Relaxed structures from a DFT study of the aqueous cleavage of the Mo-O bond of MoO2(OH)-OMoO2OH (a cluster model of MoO3) by OH⁻; 3 further explicit waters, hydrolysis

They can include metastable forms and fragments. Learned potentials proposed many of the starting structures.

The products' complex (9 H, 2 Mo and 11 O atoms, charge -1, singlet), relaxed in B3LYP-D4 in a continuum of water:
22
pbc="F F F"
O -1.334 -3.192 2.674
Mo -0.605 -2.057 1.592
O -0.281 -0.564 2.436
O 0.996 -2.791 0.95
O -1.695 -1.741 0.248
Mo -0.035 0.551 -2.283
O -1.336 1.67 -2.199
O 0.709 0.647 -3.818
O 1.189 0.954 -0.967
O -0.662 -1.177 -2.06
O 2.782 -1.202 -0.18
O 0.335 1.774 1.224
O -2.023 2.795 0.294
H 1.683 -2.185 0.528
H 0.841 1.323 -0.023
H -1.125 -1.403 -1.181
H 2.289 -0.403 -0.474
H 3.428 -0.878 0.466
H -0.539 2.178 0.987
H 0.107 0.941 1.712
H -2.802 2.36 0.674
H -1.923 2.402 -0.599

The reactants' complex (9 H, 2 Mo and 11 O atoms, charge -1, singlet), relaxed in B3LYP-D4 in a continuum of water:
22
pbc="F F F"
O 2.914 -0.788 0.811
Mo 1.83 -0.097 -0.639
O 2.795 -0.747 -1.89
O 2.213 1.567 -0.593
O 0.129 0.018 -1.549
Mo -1.596 0.675 -1.802
O -1.678 2.348 -1.3
O -2.727 -0.272 -0.859
O -2.017 0.564 -3.481
O 0.49 0.258 1.237
O 0.861 -2.262 -0.342
O -0.647 2.696 1.217
O -1.41 -1.699 1.028
H 0.04 3.378 1.18
H -0.242 -0.395 1.327
H 0.069 1.16 1.247
H -2.038 -1.258 0.403
H 0 -2.215 0.145
H -1.04 2.679 0.311
H 1.434 -2.823 0.205
H 2.561 -0.571 1.69
H -1.939 -2.215 1.653
